Computed values

B on Si's site next to interstitial Co in diamond cubic Si in Fd-3m (charge 0, spin 1, about C3v symmetry, nucleus: Si with 1 B at 2.09 Å and 3 Si at 2.39 Å, 4.26 Å from the atom with the most spin) was studied in DD-PBE0 on HSE06 geometries, where its local spin population from Voronoi analysis equals -0.001 electrons.